DFT results

optB88-vdW gives rhombohedral Li$_2$AgBiBr$_6$ (No. 146) (remark: doubtful: it includes the strain energy of another functional's geometry) an E$_f$ of -1.26 eV/atom. DFT (r2SCAN) predicts that Ir4Sb4Se3S (R3) has an E$_f$ of -0.55 eV/atom. DFT (r2SCAN) predicts that KAuC2 (P4/mmm) has an E$_f$ of 0.07 eV/atom. PET-OMat-S (machine-learned potential) predicts that hexagonal silver thioaluminate (No. 194) has an E$_f$ of -0.73 eV/atom. DFT-PBEsol predicts that Ba3SrCl8 (Pm-3m) has an E$_f$ of -2.62 eV/atom. MACE-MPA-0 (machine-learned potential) gives trigonal Ca$_2$CdO$_3$ (No. 164) an E$_f$ of -2.47 eV/atom. PET-MAD-S 1.6 (machine-learned potential) predicts that hexagonal BaCuP (No. 194) has an E$_f$ of -0.91 eV/atom. DFT (LDA) predicts that Cd2Zn2S3Te (R3m) has an E$_f$ of -0.62 eV/atom.